DFT results

| crystal | symmetry | method | result |
|---|---|---|---|
| orthorhombic TaPuCsO₆ | Imma | r2SCAN+U | d_NN(Ta–O) 1.95 angstrom; d_NN(Pu–O) 2.04 angstrom; d_NN(Cs–O) 3.29 angstrom |
| orthorhombic MgEuCsTe₃ | Cmcm | r2SCAN+rVV10 | d_NN(Mg–Te) 2.77 angstrom; d_NN(Eu–Te) 3.18 angstrom; d_NN(Cs–Te) 3.80 angstrom |
| SrLa2Mn3O9 | P-3m1 | r2SCAN+U | d_NN(Mn–O) 1.93 angstrom; d_NN(La–O) 2.70 angstrom; d_NN(Sr–O) 2.74 angstrom |
| monoclinic Y₃La₂Si₄ | P2₁/c | r2SCAN meta-GGA | smallest silicon–silicon separation d_min 2.50 angstrom; d_NN(Y–Si) 2.94 angstrom; d_NN(La–Si) 3.15 angstrom |
| triclinic V₆O₁₁F | P1 | r2SCAN+U | d_NN(V–O) 1.73 angstrom; d_NN(V–F) 2.01 angstrom |
| ZrIr6Al5 | Cmmm | r2SCAN meta-GGA | d_NN(Ir–Al) 2.58 angstrom; d_NN(Zr–Ir) 2.72 angstrom |
| Li2Mn3F8 | P-1 | r2SCAN+U | d_NN(Li–F) 1.87 angstrom; d_NN(Mn–F) 2.04 angstrom |
| Am(BH4)2 | Fdd2 | r2SCAN meta-GGA | d_NN(B–H) 1.22 angstrom; d_NN(Am–H) 2.43 angstrom |